According to r2SCAN, Hf3Si3As2Te (C2/m) has a G-modulus of 79 GPa and a tensile modulus of 195 GPa. According to r²SCAN+rVV10, Sr2NCl (R-3m) has a G-modulus of 34 GPa and a tensile modulus of 86 GPa. According to r2SCAN, Cu2Mo4O13 (P-1) has a G-modulus of 20 GPa and a tensile modulus of 52 GPa. At the r2SCAN level, W2HfB3 (Cmcm) shows a G-modulus of 212 GPa and a tensile modulus of 516 GPa. According to r2SCAN, RuNi2Si6 (P-3m1) has a G-modulus of 59 GPa and a tensile modulus of 158 GPa. At the r2SCAN level, Ti5SiSb3 (P63/mcm) shows a G-modulus of 78 GPa and a tensile modulus of 193 GPa. According to r²SCAN+rVV10, W2CuLa6O13Cl5 (P-1) has a G-modulus of 49 GPa and a tensile modulus of 127 GPa. According to r2SCAN, Hf3Mg2N2 (R-3m) has a G-modulus of 75 GPa and a tensile modulus of 184 GPa. At the r²SCAN+rVV10 level, Ga2Ba2Se5 (Pbca) shows a G-modulus of 20 GPa and a tensile modulus of 51 GPa. According to r2SCAN, NiMn11P23N (P1) has a G-modulus of 101 GPa and a tensile modulus of 231 GPa. At the r²SCAN+rVV10 level, (NH4)2Cd(NH3)2(C2O4)Cl2 (P-1) shows a G-modulus of 5 GPa and a tensile modulus of 13 GPa. At the r2SCAN level, YHfTaB6 (P-6m2) shows a G-modulus of 228 GPa and a tensile modulus of 521 GPa. According to r²SCAN+rVV10, Bi3Zr2Lu3 (P63/mcm) has a G-modulus of 41 GPa and a tensile modulus of 105 GPa. According to r²SCAN+rVV10, CaY2ZrS6 (C2/m) has a G-modulus of 31 GPa and a tensile modulus of 75 GPa. At the r²SCAN+U+rVV10 level, Cu3LuO6 (C2/m) shows a G-modulus of 41 GPa and a tensile modulus of 108 GPa. According to r2SCAN, Ca2HgGa (Fm-3m) has a G-modulus of 23 GPa and a tensile modulus of 59 GPa.